Simulation summary

formula & system & theory & remark & result \\
\hline
HfF4(100) with one added HfF4 unit & reaction Hf(hfac)3* + F* → HfF(hfac)3(g) at the added Hf atom (originally bonded to 6 F), 1.52 nm² cell & RPBE//r²SCAN+rVV10 & not checked against measurements; a state may be metastable; crowded by its periodic images & ΔE$_{des}$ of the etch product -2.17 eV \\
Ir(111) clean surface & reaction MoO2Cl2 → MoO2Cl* + Cl* (dissociative adsorption), 1.02 nm² cell & RPBE//r²SCAN+rVV10 & not checked against measurements & energy of reaction, from isolated reactants to product -0.34 eV; E$_{rxn}$ at the most stable site found (product vs. separated reactants) -0.38 eV \\
amorphous InGaZnO$_{4}$ & H atom (neighbours Ga at 1.65 Å (which has 4 O), Zn at 1.70 Å (4 O); nearest O at 2.36 and 2.51 Å) at interstitial H (charge -1; as H on metal; nearest metals Ga at 1.7 Å, Zn at 1.7 Å, Zn at 2.8 Å, Ga at 3.1 Å and Zn at 3.2 Å) & r²SCAN & such values missed their lab check, which had only other elements; a learned potential made the glass; usually not the lowest form at this charge & nuclear quadrupole coupling constant C_Q of ²H 0.073 MHz; EFG asymmetry parameter η 0.28 \\
thermal atomic layer deposition of Ru on Ru(0001) from RuH$_{2}$(PF$_{3}$)$_{4}$ and CH$_{3}$OH, with RuH$_{2}$(PF$_{3}$)$_{4}$ dosed first & doses: 10 Pa for 2 s then 100 Pa for 10 s, with 5 s purges & a mean-field microkinetic model on r²SCAN+rVV10//rev-vdW-DF2 (worse than guessing on published processes) & this model missed its lab check; unlimited, CVD-like growth from an endless supply of gas; not yet steady & net Ru GPC at 200 °C 0.22 atoms/nm² \\
aluminum and tantalum co-doped ZrO$_{2}$, monoclinic P21/c polymorph, 3.12% and 3.12% of cation sites respectively & stress-free, one quasi-random Zr30AlTaO64 cell & HSE & not checked against measurements & direction-averaged optical permittivity 4.50 \\
hydroxylated m-ZrO$_{2}$($\bar{1}$11) with 4.5 bridging OH/nm² & bis(ethylcyclopentadienyl)ruthenium adsorbed on a full inhibitor layer of butanethiol (bound by BuSH + OH* → C4H9S* + H2O; 3.0 per nm²), 1.33 nm² cell & transition-state theory on HSE06-D3(BJ)//r²SCAN+rVV10 & not checked against measurements; with estimated vibrations & Arrhenius activation energy of molecular desorption at 250 °C 0.80 eV; log10 of the first-order rate constant for molecular desorption in s⁻¹ at 150 °C 8.7; log10 of the first-order rate constant for molecular desorption in s⁻¹ at 250 °C 10.5; log10 of the first-order rate constant for molecular desorption in s⁻¹ at 350 °C 11.8 \\
CH3CH(CH3)NCH2 adsorbed on Ni/Si-terminated NiSi(010) (axes b < a < c) & - & optB88-vdW//rev-vdW-DF2 & the same calculation in rev-vdW-DF2 missed its lab check on binding energies & Gibbs adsorption energy within the harmonic approximation at 200 °C and 10 Pa -1.11 eV; Gibbs adsorption energy within the harmonic approximation at 300 °C and 10 Pa -0.82 eV; Gibbs adsorption energy within the harmonic approximation at 400 °C and 10 Pa -0.54 eV \\
RuO$_{2}$(110) surface without adsorbates & reaction HfCl4 → HfCl3* + Cl* (dissociative adsorption), 1.18 nm² cell & rev-vdW-DF2//r²SCAN+rVV10 & r2SCAN+rVV10 missed its lab check on barriers; a higher saddle may lie on the way; its electronic state is in doubt; r2SCAN+rVV10's magnetism here may be an artefact & energy barrier measured from the adsorbed state 0.62 eV; transition-state energy relative to the separated reactants -2.46 eV; reverse barrier height E$_{b}$,rev 0.06 eV \\